First-principles data

r²SCAN on HSE06 geometries gives a Cl substitutional on As (Cl_As) in zinc-blende GaAs (charge +1, spin 1/2, about C3v symmetry, nucleus: As with 4 Ga at 2.44 to 2.45 Å, 10.19 Å from the atom with the most spin, mean of 3 alike) (remark: this charge is never the stable one) a quadrupole coupling eQVzz/h of ⁷⁵As of -3.95 MHz and a net spin on the atom (in its Voronoi cell) of 0.003 electrons.